DFT results

r²SCAN+rVV10 predicts that KSbTe2S6 in R3 has an n-type DOS effective mass of 1.6 m₀, a CB effective density of states at 300 K of 5e+19 per cm³, a CB1–CB2 separation of 0.07 eV, an effective mass of a hole (m*_h) of 1.3 m₀, a valence band DOS mass of 1.1 m₀ and a hole effective density of states (Nv) at 300 K of 2.8e+19 per cm³. r²SCAN+rVV10 predicts that TlSe₂F₉ in No. 2 has a fluorine 2p occupation number per atom of 5.4 and an occupied F 2p band center relative to the valence band maximum of -3.31 eV. r²SCAN predicts that EuNpN₃ in No. 74 has a neptunium 5f occupation number per atom of 3.8, a mean energy of the filled neptunium 5f states measured from the Fermi level of -1.42 eV, a nitrogen 2p occupation number per atom of 3.7 and a mean energy of the filled nitrogen 2p states measured from the Fermi level of -2.32 eV. r²SCAN+rVV10 gives C₁₀H₁₃AgO₂S₂ in No. 2 an oxygen 2p occupation number per atom of 4.7, an occupied O 2p band center relative to the valence band maximum of -3.73 eV, a sulfur 3p occupation number per atom of 3.9 and an occupied S 3p band center relative to the valence band maximum of -3.53 eV. r²SCAN+U gives Tl3Cd2VF9 in P-3m1 a CBM effective mass of 0.54 m₀. r²SCAN+rVV10 predicts that C16H10BrN4O3Re in P-1 has a hull distance of 251 meV per atom, an E_coh per atom of 5.41 eV/atom, a calculated density of 2.36 g/cm3 and an E_form (SOC) of -0.155 eV/atom. r²SCAN+rVV10 predicts that CsTlAg2Br4 in I222 has a valence-band separation E_v1 − E_v2 of 0.49 eV. r²SCAN gives Sc₅Ni₂Si in No. 140 a C_abs/V of a small sphere in water (400–700 nm) of 18 μm²/μm³ and a C_abs/V of a small sphere in water (700–1350 nm) of 5.7 μm²/μm³. r²SCAN predicts that UPuFeRu in No. 216 has a plutonium 5f occupation number per atom of 5.4, a mean energy of the filled plutonium 5f states measured from the Fermi level of -1.12 eV, an iron 3d occupation number per atom of 6.5, a mean energy of the filled iron 3d states measured from the Fermi level of -2.83 eV, a ruthenium 4d occupation number per atom of 7.1 and a mean energy of the filled ruthenium 4d states measured from the Fermi level of -2.60 eV. r²SCAN+rVV10 gives C₇H₇LiO₄ in No. 14 a hull distance of 133 meV per atom, an E_coh per atom of 5.03 eV/atom and a calculated density of 1.50 g/cm3. r²SCAN+rVV10 gives CoTeI in Pmmn a Co 3d partial density of states at the Fermi level per eV per Co atom of 0.33, a Te 5s partial density of states at the Fermi level per eV per Te atom of 0.010, a Te 5p partial density of states at the Fermi level per eV per Te atom of 0.19 and an I 5p partial density of states at the Fermi level per eV per I atom of 0.29. r²SCAN predicts that La₂Rh₄ZnSb₃ in No. 115 has a La 5d partial density of states at the Fermi level per eV per La atom of 0.60, a La 4f partial density of states at the Fermi level per eV per La atom of 0.076, a Rh 4d partial density of states at the Fermi level per eV per Rh atom of 0.53, a Zn 3d partial density of states at the Fermi level per eV per Zn atom of 0.011, a Sb 5s partial density of states at the Fermi level per eV per Sb atom of 0.019 and a Sb 5p partial density of states at the Fermi level per eV per Sb atom of 0.31. HSE06 predicts that ordered Ba₁.₅Sr₀.₅SnO₃ in No. 164 has a calculated E_g of 2.7 eV. r²SCAN predicts that RhZn₂In in No. 139 has a Bader volume averaged over Rh sites of 18.7 Å^3, a Bader volume averaged over Zn sites of 13.5 Å^3 and a Bader volume averaged over In sites of 15.9 Å^3. r²SCAN + spin-orbit coupling gives Cs₃Ca₂F₇ in No. 139 a hole-band spin splitting of 0.00 meV, a valence-band spin-splitting strength α_v of 0.00 eV Å, a spin-splitting energy ΔE (CB) of 0.00 meV and a CB spin-splitting coefficient α of 0.00 eV Å. r²SCAN+rVV10 gives NaCmI₄ in No. 2 a formation energy of -1.5 eV/atom.